Simulation summary

[r2SCAN+rVV10] KPtGaSe4 (Pnma): D_calc = 5.38 g cm⁻³, E_hull (compound itself excluded from the hull) = 130 meV atom⁻¹, cohesive energy per atom = 3.69 eV atom⁻¹
[DFT-HSE06] MgFeO2 (I41/amd): formation energy per atom = -2.15 eV atom⁻¹